Calculated properties

compound	space group	system	functional	remark	result
the reaction Si2H6* + F* → SiH3SiH2* + HF* on Si-terminated PtSi(011) (axes b < a < c)	-	-	optB88-vdW//rev-vdW-DF2	the same calculation in rev-vdW-DF2 missed its lab check; only an estimate, as no saddle converged	activation barrier from the separately adsorbed reactants 1.27 eV
amorphous Ga-Zn oxide (Ga:Zn = 1:5)	-	O atom (bonded to 1 Ga and 3 Zn; 3.22 Å from the defect) at an O vacancy holding two H (charge +2; as one H on metal and a hydroxyl; the missing O was bonded to 4 Zn; nearest metals Zn at 2.1 Å, Zn at 2.2 Å, Zn at 2.3 Å, Zn at 2.8 Å and Zn at 3.7 Å)	HSE06 on r²SCAN geometries	such values missed their lab check; a learned potential made the glass	quadrupole coupling C_Q of ¹⁷O -2.92 MHz
La-doped polar orthorhombic Hf₀.₅Zr₀.₅O₂ (Pca2₁) with La on 6.25% of cation sites and charge-compensating vacancies on 1.56% of O sites	-	(111) film, +3% biaxial strain, Hf₁₅Zr₁₅La₂O₆₃ SQS cell, homogeneous polarization switching via Pbcm with O crossing the cation planes	r2SCAN meta-GGA	the same calculation in r2SCAN+rVV10 missed its lab check; real films switch at far lower fields	intrinsic coercive field from the path's steepest slope (forward) 14.1 MV/cm; intrinsic coercive field from the path's steepest slope (backward) 17.1 MV/cm
Cu	Fm-3m, cubic	cleavage through a sheet of Ir on Cu sites in the (111) plane, Γ_Ir = 4.52 nm⁻² (1 per 4 primitive 2D cells), cell charge q = 0, cleaved between atomic planes spaced by 2.06 Å	PBEsol on rescaled r²SCAN geometries	not checked against measurements	change in the rigid work of separation per Ir atom (from the pure crystal's) 0.34 eV; peak traction (in rigid separation, estimated at r2SCAN's peak opening) 26.6 GPa; relative change in the peak traction (from the pure crystal's, estimated at r2SCAN's peak opening) 12.3 %
amorphous Al₂O₃ surface at a coverage of 7.2 F atoms per nm²	-	intact adsorbed pyridine, 0.90 nm⁻² coverage	r²SCAN on r²SCAN+rVV10 geometries	one small patch, and a learned potential made the glass; the surface is metastable, as it has a lower form	shift of the vacuum level by the adsorbate (relative to the adsorbate-free surface) -1.62 eV
atomic hydrogen adsorbed on a freestanding monolayer of gray arsenic	-	-	HSE06 hybrid DFT	not checked against measurements	formation energy when neutral (from H2 gas) 1.11 eV
MoF₆ on TiN(111) with the next N layer replaced by a full layer of O	-	undissociated, 1.08 molecules/nm²	r²SCAN+rVV10	an idealized termination; a bond of the surface opens	shortest bond from adsorbate Mo to surface Ti 2.52 Å; shortest bond from adsorbate F to surface Ti 2.03 Å; largest change in Mo-F bond length on adsorption 0.197 Å
amorphous In-Zn oxide (In:Zn = 1:3)	-	O atom (bonded to 2 In and 2 Zn; 3.80 Å from the defect) at interstitial H (charge -1; as a hydroxyl; nearest metals Zn at 2.3 Å, Zn at 2.5 Å, Zn at 2.6 Å, In at 2.7 Å and Zn at 3.0 Å)	LAK on r²SCAN geometries	such values missed their lab check; a learned potential made the glass; it may ionize in a larger cell; metals trap two of the electrons, and in HSE06 such forms are almost never as stable as charge +1	quadrupole coupling C_Q of ¹⁷O 3.07 MHz
amorphous oxide with a metal composition of In:Ga:Zn = 2:1:2	-	In atom (bonded to 4 O; 3.99 Å from the defect) at interstitial H (charge -1; as H on metal; nearest metals Zn at 1.6 Å, In at 2.0 Å, Zn at 2.8 Å, Zn at 3.5 Å and Zn at 3.6 Å)	LAK on r²SCAN geometries	such values missed their lab check, which had only other elements; a learned potential made the glass; usually not the lowest form at this charge; the sign means little, as η is near 1	quadrupole coupling C_Q of ¹¹⁵In 216 MHz
ring ligand detachment from adsorbed Ir(cyclo[CH₂CH₂CHCHCH₂CHCHCH]) to form Ir* and cyclo[CH₂CH₂CHCHCH₂CHCHCH]* on the mixed Al–Ir termination of IrAl(110)	-	-	optB88-vdW//rev-vdW-DF2	this method puts whole depositions too far uphill	reaction energy (each species adsorbed separately) 1.23 eV
monoclinic ZrO₂	P2₁/c, monoclinic	O vacancy paired with a Mg dopant on a Zr site (V_{O}–Mg_{Zr}), ground-state structure at each charge state q	HSE06 hybrid DFT	not checked against measurements	relaxation volume (charge -1, Fermi level at the valence band top) -1.7 Å³; relaxation volume (charge -1, Fermi level at the conduction band bottom) -1.1 Å³
P2* dissociation into 2 P* on the Si-terminated (112) surface of tetragonal MoSi₂	-	-	harmonic transition-state theory on rev-vdW-DF2	this method missed its lab check on barriers; the surface itself rearranges	log10 of the forward rate constant in s⁻¹ (200 °C) 9.0; log10 of the forward rate constant in s⁻¹ (300 °C) 9.7; log10 of the forward rate constant in s⁻¹ (400 °C) 10.1; log10 of the backward rate constant in s⁻¹ (300 °C, per site at unit coverages) 7.8
an O vacancy with added H and F near the interface of amorphous Al2O3 on amorphous InGaZnO4	-	0.4 Å into the amorphous Al2O3 from interface 2	HSE06 hybrid DFT	one site in one model; includes a wider rearrangement of the stack; an unsure charge correction; a lower structure may be missing; not checked against measurements	passivation reaction energy (negative if exothermic) exchanging atoms with H2 molecules and F2 molecules (Fermi level at mid-gap of amorphous InGaZnO4) -4.86 eV; passivation reaction energy (negative if exothermic) from HF (Fermi level at mid-gap of amorphous InGaZnO4) -1.95 eV
interstitial C solute at the asymmetric 52.2° Σ75 (3 -4 0)/(2 -11 10) boundary in fcc Rh	-	site 1 of 141, sorted from most to least stable with an ML potential, 0.92 solute atoms nm⁻²	r2SCAN meta-GGA	-	shortest C-Rh distance 1.99 Å; Bader charge of the C solute -0.58 e; Voronoi volume of the C solute 8.9 Å³
gas-phase reaction SiCl3CH3 → SiCl2CH2 + HCl	-	-	optB88-vdW//PBE0-D3(BJ)	the same calculation in ωB97M-V missed its lab check on main-group barriers; the saddle lies below the separated products	activation enthalpy at 298 K (one step) 309.7 kJ/mol
a shorted capacitor of tetragonal (P4mm) KNbO3 (001) between TiC(001) electrodes	-	17 cation planes thick, ending in KO, rock-salt TiC strained to fit the film, abrupt single-domain model	r²SCAN+rVV10	not checked against measurements; the electrode is strained by up to 8.1%; sensitive to the k-mesh; carriers spilled into the film in r2SCAN+rVV10, so barriers and fields reflect a pinned band edge, not the interface	electric displacement field in the film's middle 17.1 μC/cm²
a-SiO₂ with an OH site density of 4.1 sites/nm²	-	reaction O-H* + RuO4 → O-RuO3(OH)* at a full inhibitor layer of benzotriazole (bound by benzotriazole + OH* → C6H4N3* + H2O; 2.1 per nm²), 1.45 nm² surface unit cell, gas-phase pressure of 10 Pa	transition-state theory on r²SCAN+rVV10	not checked against measurements; one patch of a glass that a learned potential made; the slab has a lower form; with estimated vibrations	log10 of the prefactor of the reaction from the adsorbed state in s⁻¹ (250 °C) 11.2; log10 of the rate constant of the reaction from the adsorbed state in s⁻¹ (250 °C) -2.0
oxygen vacancy (V_O) in the vicinity of the Al₂O₃/Ge(001) interface	-	1.4 Å into the amorphous Al₂O₃ film, measured from interface 1 (top (001) surface of Ge in contact with Al₂O₃), mixed-coordination site (1 Al, 1 Ge)	HSE06 hybrid DFT	one site in one model; includes a wider rearrangement of the stack; not converged with the cell's size; a lower structure may be missing; this method missed its lab check; includes rebonding	mass-weighted displacement ΔQ between the charge states (+2/0) 28.7 amu^½ Å
amorphous oxide with a metal composition of In:Ga:Zn = 5:1:3	-	O atom (bonded to 2 In and 2 Zn; to 1 In and 2 Zn without the defect; 3.45 Å from the defect) at an O vacancy (charge +2; the missing O was bonded to 1 Ga and 2 Zn; nearest metals Zn at 2.4 Å, Ga at 2.5 Å, Zn at 2.7 Å, Zn at 3.0 Å and Zn at 3.4 Å)	r2SCAN meta-GGA	such values missed their lab check; a learned potential made the glass; includes a lasting rearrangement of the glass	quadrupole coupling C_Q of ¹⁷O -2.50 MHz; field-gradient asymmetry η 0.36
gas-phase reaction In(iPr-amd) → In + iPr-amd	-	iPr-amd: N,N'-diisopropylacetamidinato	ωB97M-V//PBE0-D3(BJ)	not checked against measurements; spin-orbit coupling is treated only roughly	bond dissociation enthalpy at 298 K 316.1 kJ/mol; Gibbs energy of reaction at 298 K and 1 bar 277 kJ/mol; Gibbs energy of reaction at 500 K and 1 bar 249 kJ/mol; Gibbs energy of reaction at 700 K and 1 bar 221 kJ/mol
single Cl-for-O substitution in an amorphous oxide with cation composition In:Ga:Zn = 3:2:1	-	where the host O had bonds of 1.82 Å to Ga, 1.88 Å to Zn and 2.14 Å to In	HSE06 (relaxed in HSE06)	a learned potential made the glass; not checked against measurements; one site in one model	reaction energy of filling the O vacancy (negative if favourable) (from ½Cl2, charge 0 when empty and +1 when filled, Fermi level at the conduction band minimum) -1.42 eV; reaction energy of filling the O vacancy (negative if favourable) (from ½Cl2, charge +2 when empty and +1 when filled, Fermi level at the conduction band minimum) -1.47 eV
the gas-phase dissociative electron attachment e⁻ + Ta(OMe)4 → Ta(OMe)3⁻ + OCH3	-	-	PBE0-D3(BJ)//ωB97X-D3(BJ)	not checked against measurements	thermochemical threshold energy at 0 K 4.11 eV
O vacancy with added 2 F near the interface of SiO2 on the polar faces of GaN	-	depth 0.7 Å in a-SiO₂ from interface 1 with the Ga face (0001) of GaN	HSE06 hybrid DFT	one site in one model; not checked against measurements	binding energy (positive if bound) relative to 2 free F atoms (charge 0 before and after) 10.72 eV; binding energy (positive if bound) relative to 2 free F atoms (Fermi level at the VBM of GaN) 7.19 eV; binding energy (positive if bound) relative to 2 free F atoms (Fermi level at mid-gap of GaN) 10.41 eV; binding energy (positive if bound) relative to 2 free F atoms (Fermi level at the CBM of GaN) 10.72 eV
acac(ads) + H₂O₂(ads) → Hacac(ads) + OOH(ads) on Ir(111)	-	Hacac: acetylacetone (enol), acac: acetylacetonate	harmonic transition-state theory on RPBE//rev-vdW-DF2	a lower minimum lies just before the saddle	log10 of the forward rate constant in s⁻¹ (200 °C, per site at unit coverages) 11.3; log10 of the forward rate constant in s⁻¹ (300 °C, per site at unit coverages) 11.5; log10 of the forward rate constant in s⁻¹ (400 °C, per site at unit coverages) 11.5
Si	-	Re interstitial (Reᵢ), charge 0, spin 1/2, about D2 symmetry, nucleus: Si with 4 Si at 2.35 to 2.36 Å, 5.95 Å from the atom with the most spin, mean of 4 alike	DD-PBE0 on HSE06 geometries	sensitive to the k-mesh	net spin on the atom (in its Voronoi cell) 0.010 electrons
F⁻-induced Si–O scission of Si(NHSiH₃)(OSiH₃)(OH)-OSiH₃ (SiON cluster model) in water	-	3 extra explicit H2O, [etchant] = 1 M, associative pathway	PBE0-D3(BJ)/SMD//B3LYP-D4	this method missed its lab check	Gibbs energy of the reactant complex relative to the separated reactants (25 °C) 21.5 kJ/mol; Gibbs energy of the first transition state relative to the separated reactants (Si-F forms, 25 °C) 44.5 kJ/mol; Gibbs energy of the intermediate relative to the separated reactants (adduct, 25 °C) 29.7 kJ/mol; Gibbs energy of the second transition state relative to the separated reactants (Si-O breaks, 25 °C) 70.3 kJ/mol; Gibbs energy of the product complex relative to the separated reactants (25 °C) 29.9 kJ/mol
isolated Ne⁰–Sc⁰ atom pair	-	lowest-energy state found, with respect to the isolated atoms	scalar-relativistic CCSD(T)	not checked against measurements	interaction energy (0.9 Å apart) 70.48 eV; interaction energy (1 Å apart) 48.23 eV; interaction energy (1.1 Å apart) 32.76 eV; interaction energy (1.2 Å apart) 21.79 eV; interaction energy (1.3 Å apart) 14.23 eV; interaction energy (1.4 Å apart) 9.191 eV
amorphous oxide with a metal composition of In:Ga:Zn = 2:1:1	-	O atom (bonded to 2 In, 1 Ga and 1 Zn; 2.97 Å from the defect) at an O vacancy holding one H (charge -1; as H on metal; the missing O was bonded to 3 In and 1 Zn; nearest metals Ga at 1.6 Å, In at 1.7 Å, In at 2.4 Å, Zn at 3.0 Å and In at 3.6 Å)	r2SCAN meta-GGA	such values missed their lab check; a learned potential made the glass; metals trap two of the electrons, and in HSE06 such forms are almost never as stable as charge +1; the sign means little, as η is near 1	quadrupole coupling C_Q of ¹⁷O 1.70 MHz; field-gradient asymmetry η 0.98
Al₂O₃ on a 4H-SiC(0001) substrate	-	O atom (bonded to 3 Al at 1.74 to 1.84 Å; 4.1 Å into the amorphous Al2O3 from the interface at the C face (000-1) of 4H-SiC) in a stack	HSE06 ΔSCF	atoms' shifts narrowly missed their lab check; one small model of the interface	core-level O 1s binding-energy shift (relative to the mean line inside the amorphous Al2O3) -0.55 eV
β-Si₃N₄(0001) with surface group densities of 6.0 nm⁻² (OH) and 6.0 nm⁻² (NH)	-	reaction O-H* + Mo(NMe2)4 → O-Mo(NMe2)3* + HNMe2 (Mo(NMe2)4 = tetrakis(dimethylamido)molybdenum), simulation cell cross-section 1.50 nm²	optB88-vdW//r²SCAN+rVV10	r2SCAN+rVV10 missed its lab check on barriers; from a constrained structure, not a true saddle; the slab has a lower form	activation barrier (from the adsorbed state) 0.55 eV; transition-state energy (relative to the separated reactants) -0.50 eV
Mo(110)-(2×1) with 0.5 ML of O in threefold hollow sites	-	C atom (in C8H24N4Ta; bonded to 3 H and N; one of 8 alike) of reacted Ta(NMe2)5 (split into C8H24N4Ta (on Mo and O) and C2H6N (on Mo)), 0.89 nm⁻² coverage	r²SCAN ΔSCF on r²SCAN+rVV10 geometries	not checked against measurements; other products may be lower	core-level C 1s binding-energy shift (relative to C bonded to 3 H and N in gaseous Ta(NMe2)5, after adding the adsorbate-free surface's work function) -0.36 eV; initial-state part of the C 1s shift (relative to C bonded to 3 H and N in gaseous Ta(NMe2)5, after adding the adsorbate-free surface's work function) 1.71 eV; final-state (screening) part of the C 1s shift (relative to C bonded to 3 H and N in gaseous Ta(NMe2)5, after adding the adsorbate-free surface's work function) -2.07 eV
a-TiO₂ with an OH site density of 4.1 sites/nm²	-	reaction O-H* + Hf(MeCp)2Me2 → O-Hf(MeCp)2Me* + CH4 (Hf(MeCp)2Me2 = dimethylbis(methylcyclopentadienyl)hafnium), 1.46 nm² surface unit cell, gas-phase pressure of 10 Pa	transition-state theory on ωB97M-V//r²SCAN+rVV10	r2SCAN+rVV10 missed its lab check on sticking probabilities; one patch of a glass that a learned potential made	log10 of the net rate per site in s⁻¹, ignoring competing reactions (150 °C) 4.1; log10 of the net rate per site in s⁻¹, ignoring competing reactions (250 °C) 4.1; log10 of the net rate per site in s⁻¹, ignoring competing reactions (350 °C) 3.8; log10 of the net rate per site in s⁻¹, ignoring competing reactions (450 °C) 3.2